compound	system	functional	remark	result
N vacancy decorated with 2 H atoms in the interfacial region of Al2O3 on GaN(0001)	4.1 Å into the GaN from interface 1, the Ga face, (0001), of GaN against Al2O3	r²SCAN	one site in one model; not checked against measurements	binding energy against dissociation into 2 free H atoms (positive = bound), with charge +3 conserved 5.32 eV; binding energy against dissociation into 2 free H atoms (positive = bound), with charge +2 conserved 4.08 eV; binding energy against dissociation into 2 free H atoms (positive = bound), with charge +1 conserved 4.58 eV; binding energy against dissociation into 2 free H atoms (positive = bound), with charge 0 conserved 4.21 eV; binding energy against dissociation into 2 free H atoms (positive = bound), with charge -1 conserved 4.22 eV; energy gained on binding 2 isolated hydrogen atoms, Fermi level at the VBM of GaN 5.18 eV
complex of one oxygen vacancy and 2 hydrogen atoms near the a-ZrO2/a-Al2O3 interface	0.1 Å into the amorphous Al2O3 from interface 1	HSE06	one site in one model; not checked against measurements	binding energy against dissociation into 2 free H atoms (positive = bound), with charge +1 conserved 4.80 eV; binding energy against dissociation into 2 free H atoms (positive = bound), with charge 0 conserved 5.33 eV; binding energy against dissociation into 2 free H atoms (positive = bound), with charge -1 conserved 5.40 eV; binding energy against dissociation into 2 free H atoms (positive = bound), with charge -2 conserved 5.43 eV; total detachment energy of 2 H to free atoms, Fermi level at the conduction band edge of amorphous ZrO2 5.40 eV